Crystal; Symmetry; System; Method; Remark; Result
Mn3Pd12Sb; P4/mmm; neutral manganese-site vacancy (VMn) (site 1 of 2), calculated in a cell of 32 atoms; PBEsol+DMFT; -; "largest lasting moment of a d shell in the paramagnet 4.153 μB; largest instantaneous moment of a d shell 4.225 μB"
Fr4OCl2; I4/mmm; (100) surface, 5.8 Å film; DFT-HSE06; -; computed band gap 1.81 eV
Sr2MgBi2(100) surface; Cmc21; 9.7 Å thin film; DFT-r2SCAN; -; computed band gap 0.61 eV
NbMoS2Se2; Pmm2; neutral S vacancy (next to 2 Mo and 1 Nb), 24-atom cell; r²SCAN+D3(BJ); -; "mean outward shift of the defect site's first shell of neighbours 0.087 Å; largest shift of a host atom 0.353 Å"
ordered TaNbSe1.5S1.5; Pm; -; DFT-r2SCAN; -; bulk modulus 76 GPa
ordered InP0.6Sb0.4(100) surface; C2; 9.7 Å thin film; DFT (LDA); -; ionization potential 4.40 eV
ordered Sn0.5Ge0.25Si0.25(001) surface; P21/m; 20.9 Å slab, dangling bonds saturated with H; DFT-HSE06; -; computed smallest direct gap 0.868 eV
Zn3Al2Zr3N8; Cm; neutral Zr vacancy (site 2 of 2), 32-atom cell; DFT-PBEsol; -; "net spin moment of the cell 3.908 μB; largest spin moment on one atom 0.851 μB"
MoFe2Al; Fm-3m; -; DFT-PBEsol; not the ground state; computed band gap 0.00 eV
Co2AgCu(11-20) surface; R3m; 3.9 Å thin film; DFT-HSE06; -; computed band gap 0.00 eV
InBi4Se7; P-3m1; neutral native indium interstitial (In_i), 36-atom simulation cell, with respect to the elemental phases; r²SCAN+SOC; doubtful: it includes the strain energy of another functional's geometry; defect formation energy 0.54 eV
Ca3GeS4; Pmm2; tellurium on the sulfur site (TeS) (next to 2 Ca and 4 Ge), on 1 of 16 sublattice sites; DFT-HSE06; doubtful: it includes the strain energy of another functional's geometry; substitution energy 0.77 eV
Ca2Pd6As3(10-10) surface; P-62m; 18.9 Å thin film; HSEsol; -; density of states within about 0.2 eV of the Fermi level 0.215 states/eV per atom
RhCu4Zn5(110) surface; P4/mmm; 8.3 Å thin film; r²SCAN+SOC; -; work function 4.74 eV
ScSe2; C2/m; (001) surface, 5.2 Å film; DFT-HSE06; -; computed band gap 2.05 eV
ordered W0.75Mo0.25SSe0.5Te0.5; P3m1; neutral molybdenum on the selenium site (MoSe) (site 2 of 2), calculated in a cell of 36 atoms; DFT-PBEsol; doubtful: the moment doesn't fit the electron count, so bands are partly filled on this k-mesh; computed gap between filled and empty levels 0.000 eV